DFT results

formula	symmetry	functional	result	lab value
Ca(IO$_{3}$)$_{2}$·H$_{2}$O	P2$_{1}$/c	r²SCAN shifted to the HSE06 gap	refractive index (589 nm, 42° from c) 1.88; refractive index n at 37° from [100] (λ = 589 nm) 1.90; b-axis refractive index at 589 nm 1.97	refractive index = 1.7985 (brueggenite, at 589 nm)
SrSnSeS	Pmm2	r²SCAN+rVV10 shifted to the HSE06 gap	refractive index n along [100] at λ = 589 nm 3.31; b-axis refractive index at 589 nm 4.47; refractive index n in the crystallographic c direction at λ = 589 nm 3.07	-
Li2TaO3	C2/m	r²SCAN shifted to the HSE06 gap	refractive index (589 nm, 33° from c) 2.09; refractive index n at 15° from [100] (λ = 589 nm) 2.60; b-axis refractive index at 589 nm 3.55	-
Ba$_{3}$HfNb$_{4}$O$_{15}$	P4bm	r²SCAN shifted to the HSE06 gap	refractive index perpendicular to the c axis at 589 nm 2.22; refractive index n in the crystallographic c direction at λ = 589 nm 2.20	-